Q: What does r²SCAN give for carborundum in #186 (6H, uniaxial tensile stress along [21̄1̄0])?
A: The Si-C bond length (most elongated bond of this type) under a tensile strain of 12.5% is 2.008 Å, the Si-C bond length (most elongated bond of this type) under a tensile strain of 15% is 2.036 Å, the Si-C bond length (most elongated bond of this type) under a tensile strain of 17.5% is 2.065 Å, the Si-C bond length (most elongated bond of this type) under a tensile strain of 20% is 2.095 Å, the Si-C bond length (most elongated bond of this type) under a tensile strain of 22.5% is 2.124 Å and the Si-C bond length (most elongated bond of this type) under a tensile strain of 25% is 2.152 Å.